hydroxylated (0001) slab of wurtzite ZnO (bridging OH: 5.6 nm⁻²), adsorbed product of the step O-GaEt2* + H2O → O-GaEt(OH)* + C2H6 (earlier: GaEt3 binds at O-H and loses Et as C2H6), surface coverage 0.92 nm⁻² by r²SCAN on r²SCAN+rVV10 geometries (remark: the slab has an unscreened polarization field; the product may have lower forms) => shift of the vacuum level by the adsorbate (relative to the adsorbate-free surface) 0.89 eV
step from cyclo[C(CC)CCHCHCHCH]* and O* (initial state) to cyclo[C(CC)CCCHCHCH]* and OH* (final state) on the Ru(10-15) facet by r²SCAN+rVV10//rev-vdW-DF2 (remark: the same calculation in rev-vdW-DF2 missed its lab check) => activation barrier from the separately adsorbed reactants 1.92 eV
vacuum-separated ZrO2 (100) slab containing 6 cation layers and constructed from the monoclinic structure (space group P21/c), H2O coverage of 2 per 28 Å² on each side by r²SCAN+rVV10 (remark: not checked against measurements; sensitive to the arrangement of H; the k-mesh can miss a band edge) => ionisation energy (mean of both faces) 6.81 eV, electron affinity (mean of both faces) 2.53 eV, computed band gap (counting any surface states) 4.3 eV
reactant complex of the gas-phase ligand exchange Ir(C2H4)2Cp + Al(CH3)3 → Ir(C2H4)2(CH3) + Al(CH3)2Cp, singlet state by ωB97X-D3(BJ) => Al-C distance (bond that the reaction forms) 3.02 Å, Al-C Mayer bond order (bond that the reaction forms) 0.03